DFT results

- cubic carbon (space group Fd$\bar{3}$m), $\mathrm{Cl_{C}}$ defect, charge -1, spin 1, about C2v symmetry: r2SCAN on HSE06 geometries (remark: such values missed their lab check; not corrected for spin contamination) axial ZFS D$_{SS}$ from the spin-spin interaction alone 3832 MHz, unsigned ZFS E value (electron spin dipolar term only) 761 MHz